First-principles data

Q: What does DFT (r2SCAN) give for Au substituting for Pt in Y2Pt [Pnma] (1 in 8)?
A: The lattice constant a is 7.150 Å, the lattice constant b is 4.813 Å, the lattice constant c is 8.830 Å, the mean distance from the doped site to its 7 nearest neighbours is 3.013 Å and the change in volume per atom is 0.585 %.

Task: estimate the PBEsol+DMFT result for an iron atom occupying a niobium lattice site (Fe_Nb) in WC-type NbN (1-in-18 replacement).
Answer: largest lasting moment of a d shell in the paramagnet 3.196 μB and largest instantaneous moment of a d shell 3.392 μB